{"formula": "BaGa2Ni3", "sg": "P6/mmm, No. 191", "xc": "PBEsol", "density of states within about 0.2 eV of the Fermi level [states/eV per atom]": 0.386, "shear modulus (Hill average) [GPa]": 48.94, "Young's modulus (Hill average) [GPa]": 126.9, "elastic constant C11 [GPa]": 157.0, "elastic constant C12 [GPa]": 60.95, "elastic constant C13 [GPa]": 79.10}